First-principles data

compound & symmetry & system & method & volume [Å³/atom] \\
\hline
Ag1 As2 In3 Se2 & P-4m2 & - & PBEsol & 28 \\
Al1 Cd1 Ga1 Ti1 & Pmmm & 3 + 3 superlattice & PBEsol & 16 \\
In2Al2N3As & P3m1 & - & r2SCAN & 16 \\
Al1 Ga1 Os8 & P4/m & 1 + 1 superlattice & r2SCAN & 14 \\
Ni4 Rh1 Ti1 & F-43m & - & optB88-vdW & 12 \\
Fe1 Ir2 Mo1 & P4/mmm & - & HSE06 & 13 \\
Hf3 Ni2 Pt4 Zr3 & Pm & 1 + 1 superlattice & r2SCAN+rVV10 & 18 \\
As2 Cu1 Mg1 Y1 & P3m1 & - & vdW-DF2 & 22 \\